We ran ωB97X-D3(BJ) on the transition state of the gas-phase protolysis Pt(MeCp)(CH3)2F + HF → Pt(MeCp)(CH3)F2 + CH4 (via the spin-singlet route) and found that its interatomic distance R(H-C) of the incipient bond is 1.27 angstrom and its H–C Mayer bond order (forming bond) is 0.51.
We ran r2SCAN on a free-standing 0.62 nm diameter [10-10] nanowire of Cu₂Al₃ (No. 164) (15-atom Al₉Cu₆ repeat unit, axial transport at 300 K) (remark: not checked against measurements; magnetic here, unlike the bulk, perhaps spuriously; another spin state competes) and found that its ballistic conductance G_b is 1.99 G₀, its G_ballistic/A is 0.502 ×10¹⁵ S/m², its specific ballistic conductance (G/A) divided by its bulk value is 0.899, its relative conductivity σ/σ_bulk (constant-τ approximation, same τ for both) is 0.432 and its fraction of the ballistic conductance carried by the more conductive spin channel is 50 %.
When an O atom (bonded to 3 In; 3.48 Å from the defect) at an O vacancy (charge +2; the missing O was bonded to 3 In; nearest metals In at 2.0 Å, In at 2.1 Å, In at 2.2 Å, In at 3.4 Å and In at 3.6 Å) in am-In₂O₃ is calculated with HSE06 on r2SCAN geometries (remark: such values missed their lab check; a learned potential made the glass), the ¹⁷O NMR quadrupolar coupling parameter C_Q is 5.82 MHz.
We ran TASK on r2SCAN+rVV10 geometries on the Ir(111)/w-Al₀.₈₆Sc₀.₁₄N(0001)/Ir(111) capacitor in short circuit (8 cation layers thick, ordered alloy with minority cations in zigzag chains, fcc Ir strained to match the film, abrupt interfaces, single domain) (remark: the same calculation in HSE06 missed its lab check) and found that its E_C − E_F at the interface that the polarisation points away from is 2.68 eV, its electron barrier height for polarization directed toward the interface is 2.98 eV, its hole injection barrier at the electrode from which the polarization points away is 1.88 eV and its p-type Schottky barrier with polarisation pointing towards the interface is 1.58 eV.
When the gas-phase dissociative electron attachment e⁻ + RhCp(C2H4) → RhCp⁻ + C2H4 is calculated with CCSD(T)//ωB97X-D3(BJ) (remark: not checked against measurements; some of this molecule's thresholds have a large triples correction), the reaction threshold energy from thermochemistry at 0 K is 1.25 eV.
When CH₂CHCH* → CHCHCH* + H* on the Ni-terminated δ-Ni₂Si(100) surface (b < a < c setting) with 15.3 Si/nm² preadsorbed (surface cell area 1.05 nm²) is calculated with harmonic transition-state theory on rev-vdW-DF2 (remark: this method missed its lab check on clean surfaces' barriers; the surface itself rearranges), the log10(k_1/s⁻¹), forward step, T = 200 °C is -1.8, the log10(k_1/s⁻¹), forward step, T = 300 °C is 1.0 and the log10(k_1/s⁻¹), forward step, T = 400 °C is 3.0.
When S on N's site next to Sc on Al's site in wurtzite AlN (P63mc) (charge 0, spin 1/2, about Cs symmetry, nucleus: Sc with 4 N at 2.05 to 2.46 Å and 1 S at 2.39 Å, part of the defect and with the most spin) is calculated with PBEsol on HSE06 geometries, the Voronoi atomic spin population ρ is 0.441 electrons.
When a Ge vacancy near the interface of pseudomorphic Ge on Si(001) (8.0 Å into the Ge from interface 1, at a site bonded to 4 Ge) is calculated with HSE06 (remark: one site in one model; this method missed its lab check), the vertical charge transition level above the Ge VBM (charge 0 → -1) is 0.18 eV, the lattice relaxation energy following the vertical 0 → -1 transition is 0.11 eV, the vertical charge transition level above the Ge VBM (charge -1 → 0) is -0.02 eV, the lattice relaxation energy following the vertical -1 → 0 transition is 0.10 eV and the total mass-weighted displacement, 0/-1 is 3.0 amu^½ Å.
When a surface Cu atom (bonded to O, and to N of the adsorbate; 0.3 Å below the adsorbate-free surface's top heavy atom) beside reacted SiH2(NHtBu)2 (split into C8H21N2Si (on Cu and O) and OH (with O from the slab, with no bond to the surface)) on clean Cu₂O(111) (adsorbed at an areal density of 0.81/nm²) is calculated with r2SCAN+rVV10 (remark: another termination may be more stable; the surface is metastable, as it has a lower form; includes a rearrangement of the slab; other products may be lower), the bonded Cu–O distance is 1.89 angstrom and the Cu–N bond length to the adsorbate is 1.99 angstrom.
We ran PBEsol ΔSCF on r2SCAN geometries on Hᵢ–N_O in zircon-type HfSiO₄ (charge +2, atom: O with 1 N at 1.51 Å, 1 Si at 1.75 Å and 2 Hf at 2.42 to 2.43 Å, 1.5 Å from the defect) (remark: such values missed their lab check) and found that its O 1s XPS chemical shift relative to the defect-free host is 3.27 eV.
When an isolated slab with 6 metal-atom layers built from bulk P42/nmc Hf₀.₅Zr₀.₅O₂ in the (001) orientation (1 O replaced (2 Cl for each) per 26 Å² surface cell per side, layer-by-layer Hf/Zr ordering, indices of the 3.6 × 3.6 × 5.2 Å bulk cell) is calculated with PBEsol on r2SCAN+rVV10 geometries (remark: not checked against measurements; the bare film is only metastable; it may have no barrier to the lower form; only metastable), the reaction energy ΔE_r of the pristine film with HCl, releasing H₂O, per O replaced by 2 Cl (negative if favourable) is -0.376 eV.
We ran r2SCAN on an O atom (bonded to 2 In and 2 Ga at 1.82 to 2.29 Å) in amorphous ternary oxide containing indium and gallium in a mole ratio of 1 to 2 (undefected host, quenched structure no. 6) (remark: such values missed their lab check; a learned potential made the glass) and found that its ¹⁷O NMR quadrupolar coupling parameter C_Q is -2.40 MHz and its quadrupolar asymmetry parameter η_Q is 0.68.
We ran PBEsol on the Σ3 (111)[11̄0] symmetric tilt CSL boundary in CsCl-type RhAl with Rh substituted by Ti (solute concentration at the boundary of 1 atom/0.61 nm²) (remark: not checked against measurements; the fracture surfaces are metastable) and found that its effect of solute on work of separation, per solute atom, Rice-Wang (positive = cohesion-enhancing, negative = embrittling), without solute rearrangement to other surface sites is -0.33 eV.
When CH₃NCHC(CH₂)OH(ads) on the mixed Ni–Si termination of NiSi(010) (unit cell edges b < a < c) is calculated with detailed balance with unit sticking on RPBE//rev-vdW-DF2 (remark: the same calculation in rev-vdW-DF2 missed its lab check on binding energies), the log10 k_des(200 °C) in s⁻¹ is 6.6, the log10 k_des(300 °C) in s⁻¹ is 8.8 and the log10 k_des(400 °C) in s⁻¹ is 10.3.
We ran transition-state theory on r2SCAN+rVV10 on Si/NiAl(110) (single adatom, bare surface) (remark: this method missed its lab check on barriers) and found that its rate constant k_hop(25 °C) per path, second easiest direction is 16 s⁻¹, its rate constant k_hop(100 °C) per path, second easiest direction is 3100 s⁻¹, its rate constant k_hop(250 °C) per path, second easiest direction is 1.3e+06 s⁻¹ and its rate constant k_hop(400 °C) per path, second easiest direction is 3.8e+07 s⁻¹.
We ran rev-vdW-DF2 on HCO on the Ru(101̄5) surface at a 2,3-dimethyl-1,3-butadiene precoverage of 1.2 molecules nm⁻² (1.69 nm² cell, dmbd: 2,3-dimethylbutadiene) (remark: this method missed its lab check on clean surfaces; the clean surface's cell may differ in width) and found that its E_ads − E_ads(clean surface), positive if weaker is -0.06 eV.
When gaseous MnO2 (name: manganese dioxide) is calculated with binary-encounter-Bethe (BEB) theory on Hartree-Fock orbitals with an ωB97M-V threshold (remark: not checked against measurements; its ionization threshold is unsure), the total EI cross section (12 eV) is 0.179 Å², the total EI cross section (15 eV) is 0.590 Å², the total EI cross section (20 eV) is 1.51 Å² and the total EI cross section (30 eV) is 3.13 Å².
We ran r2SCAN+rVV10 on a surface O atom (bonded to Hf, and to Si of the adsorbate; 0.1 Å above the adsorbate-free surface's top heavy atom) beside reacted SiMeCl3 (split into CH3Cl2Si (on Hf and O) and Cl (on Hf)) on HfO₂(1̄11) (monoclinic, hydroxylated, 2.3 terminal OH nm⁻² + 2.3 bridging OH nm⁻²) (adsorbed at an areal density of 0.76/nm²) (remark: other products may be lower) and found that its bonded O–Hf distance is 2.05 angstrom and its O–Si bond length to the adsorbate is 1.58 angstrom.
When surface Mo–N(CH₃)₂ bond scission, Mo(N(CH₃)₂)4* → Mo(N(CH₃)₂)3* + N(CH₃)₂*, on Mo(321) with 10.8 preadsorbed O per nm² (surface cell area 1.67 nm²) is calculated with rev-vdW-DF2 (remark: this method missed its lab check on clean surfaces' barriers; the layer rearranges into a higher form than its reference, and a lower one may exist; the barrier may be far too high, as the path may not begin at the reactant's lowest pose), the forward activation barrier from the adsorbed reactant is 0.58 eV.
When the second activated complex formed as F⁻ breaks the Si–O bond of Si(OH)₂F-OSi(OH)₃ (a cluster mimicking SiO₂) in aqueous solution (6 further explicit waters, etchant at 1 mol/L, associative path; at this point: Si-O breaks) is calculated with B3LYP-D4/C-PCM, the Si–O distance to the leaving group is 2.569 angstrom and the imaginary frequency (absolute value) is 95 cm^-1.
When Zr migration by the interstitial mechanism in WN (Pm-3m) is calculated with r2SCAN, the Bader charge on Zr at the saddle point is 1.85 e, the μ(Zr) at the transition state is 0.02 μ_B, the relaxation volume at the saddle point is 17.1 Å³ and the shortest Zr–N separation in the transition-state geometry is 2.15 angstrom.
We ran r2SCAN on an O atom (bonded to 1 In, 2 Ga and 1 Zn at 1.89 to 2.27 Å) in amorphous In-Ga-Zn-O (In:Ga:Zn = 1:4:1) (undefected host, quenched structure no. 5) (remark: such values missed their lab check; a learned potential made the glass) and found that its ¹⁷O NMR quadrupolar coupling parameter C_Q is -1.73 MHz and its quadrupolar asymmetry parameter η_Q is 0.85.
When the reaction SiBrCH3* → SiCH3* + Br* on Si-terminated ZrSi2(021) (axes c < a < b) is calculated with optB88-vdW//rev-vdW-DF2 (remark: not checked against measurements), the ΔE_rxn (species adsorbed separately) is -0.73 eV.
We ran RPBE ΔSCF on r2SCAN+rVV10 geometries on a Mo atom (bonded to 5 Cl, and to Si and Co of the surface) of intact adsorbed MoCl5 on (111)-oriented CoSi₂ with a bare surface ending in the atomic planes Si, Co, Si (adsorbed at an areal density of 0.91/nm²) (remark: not checked against measurements; at best metastable, as a reacted form is lower; about the mean of a spin-split line; less sure for a transition metal in a compound) and found that its Mo 3d5/2 core-level shift vs. Mo bonded to 6 C in gaseous molybdenum hexacarbonyl (adsorbate-free surface work function added) is -1.43 eV.
We ran harmonic transition-state theory on r2SCAN+rVV10//rev-vdW-DF2 on the reaction CH3CH2C* → CH3CHC* + H* on Al/Cu-terminated θ-CuAl2(101) (remark: the same calculation in rev-vdW-DF2 missed its lab check on barriers) and found that its log10(k_1/s⁻¹), forward step, T = 200 °C is 4.8, its log10(k_1/s⁻¹), forward step, T = 300 °C is 6.2, its log10(k_1/s⁻¹), forward step, T = 400 °C is 7.2 and its lg(k_rev/s⁻¹) at 300 °C, site-normalised, unit coverages is 4.7.
When the etch step (*Si)2(*SiF)SiF + Cl(g) → (*Si)2SiClF + *SiF• (Cl• breaking the Si-Si dimer bond) on (2×1) Si(100) with F on every dimer atom, one each (1.18 nm² surface cell) is calculated with RPBE//r2SCAN+rVV10 (remark: not checked against measurements; without the halogen atom's spin-orbit coupling), the energy of reaction, separated reactants to product is -1.69 eV.
When the conversion of adsorbed Ir(acac)3 into adsorbed Ir(CH₃C(O)CC(CH₃)O)(acac)2 plus adsorbed H on Ir(211) covered beforehand with 2.2 B per nm² (1.82 nm² cell, acac: acetylacetonate) is calculated with RPBE//rev-vdW-DF2, the forward activation barrier from the adsorbed reactant is 1.07 eV and the energy of the activated complex relative to the reactant in the gas phase is 1.02 eV.
We ran r2SCAN on interstitial C at the Si-terminated CoSi₂(111)/Ti(0001) coincidence interface (one impurity atom per 0.86 nm², near-coincidence match of 7:12 surface cells, in-plane rotation 10.9°, misfit accommodated by straining the titanium -2.2% and -2.2%) (remark: not checked against measurements; an idealized interface, with no sites tried inside the Ti; the partner has distorted; it's nearly two separate defects in one place; the fracture surfaces are metastable; the host has moments that may be an artifact; the interface was relaxed in a higher electronic state; the conductor would break within itself first) and found that its free-surface segregation energy from its most stable form, which pushes one Co off its site into an interstice, in bulk CoSi2 (negative if bound) (solute on the Ti fracture surface) is -3.94 eV.
We ran r2SCAN on an In atom (bonded to 6 O at 2.09 to 2.39 Å) in amorphous In-Ga-Zn-O (In:Ga:Zn = 2:1:1) (undefected host, quenched structure no. 8) (remark: such values missed their lab check, which had only other elements; a learned potential made the glass) and found that its indium-115 quadrupolar coupling C_Q is -216 MHz and its quadrupolar asymmetry parameter η_Q is 0.73.
When RhSi thermal ALD with sequential [RhCl(CO)₂]2 and Si₂H₆ pulses on Si-terminated RhSi(011) (MnP-type cell with b < a < c) (doses: 10 Pa for 2 s then 100 Pa for 10 s, with 5 s purges) is calculated with a mean-field microkinetic model on optB88-vdW//rev-vdW-DF2 (worse than guessing on published processes) (remark: this model missed its lab check; growth from the precursor alone may be false; the model has no sink for the precursor's carbon, so any that stays limits growth; some by-products' volatility is assumed; saturation is unsure, as dense layers rebuild the surface; self-limited growth; the deposit may be partly another silicide or the metal), the net per-cycle Rh growth at 200 °C is 7.2 atoms/nm² and the net per-cycle Si growth at 200 °C is 9.7 atoms/nm².
We ran transition-state theory on r2SCAN+rVV10 on the reaction O-ZnMe* + H → O-Zn* + CH4 (ligand's removal by a hydrogen atom; following O-H* + ZnMe2 → O-ZnMe* + CH4; the grafted Zn is bonded to one O of the surface) on α-cristobalite SiO₂(101) with 4.9 single Si-OH groups per nm² (1.63 nm² surface cell) (remark: not checked against measurements) and found that its lg(r/s⁻¹) per free surface site, gas → TS, 1 Torr, 100 °C is -0.6, its lg(r/s⁻¹) per free surface site, gas → TS, 1 Torr, 200 °C is 0.6, its lg(r/s⁻¹) per free surface site, gas → TS, 1 Torr, 300 °C is 1.4 and its lg(r/s⁻¹) per free surface site, gas → TS, 1 Torr, 400 °C is 1.9.
When the reaction PH3(g) → PH2* + H* (dissociative adsorption; PH2 goes to the Ga atom and H to the As atom) at two bonded surface atoms (bare Ga and bare As) on clean GaAs(110) surface under +3.0% in-plane strain (1.44 nm² surface cell) is calculated with transition-state theory on rev-vdW-DF2//r2SCAN+rVV10 (remark: r2SCAN+rVV10 missed its lab check on barriers), the lg(r/s⁻¹) per free surface site, gas → TS, 1 Torr, 400 °C is -2.1, the lg(r/s⁻¹) per free surface site, gas → TS, 1 Torr, 550 °C is -1.2, the lg(r/s⁻¹) per free surface site, gas → TS, 1 Torr, 700 °C is -0.6, the log10 of the rate coefficient in s⁻¹ for crossing the barrier out of the adsorbed state at 400 °C is 3.6, the log10 of the rate coefficient in s⁻¹ for crossing the barrier out of the adsorbed state at 550 °C is 5.2 and the log10 of the rate coefficient in s⁻¹ for crossing the barrier out of the adsorbed state at 700 °C is 6.3.